Calculated properties

Q: What does r2SCAN+rVV10 give for a (102) slab of triclinic HfGe$_7$Si$_4$Se$_{24}$ (P1, No. 1)?
A: The surface energy is 0.52 J/m2.

Task: estimate the PBEsol result for the (010) surface of ErRh3Be2 (Imma).
Answer: surface energy 2.09 J/m2

Task: estimate the r2SCAN+rVV10 result for a (211) slab of orthorhombic CsNO$_3$ (Pnma, No. 62) (remark: perhaps lowered by a distortion).
Answer: surface energy 0.31 J/m2

Task: estimate the r²SCAN result for a (10-1) slab of monoclinic InSrNaO$_3$ (C2/m, No. 12).
Answer: surface energy 0.68 J/m2